formula & space group & functional & energy difference ΔE with respect to the C2221 phase [meV/atom] \\
\hline
silica & I-42d & non-SCC DFTB (tight binding) & -5.28 \\